* PaNaCsBr$_{6}$ (P$\bar{3}$1c): r²SCAN+rVV10 Cs 5p PDOS per atom integrated over occupied states 6.0, centroid of the occupied Cs 5p PDOS (E$_{VBM}$ = 0) -8.61 eV, Pa 6d PDOS per atom integrated over occupied states 2.2, Pa 5f PDOS per atom integrated over occupied states 1.8, centroid of the occupied Pa 5f PDOS (E$_{VBM}$ = 0) -1.31 eV, Br 4p PDOS per atom integrated over occupied states 5.4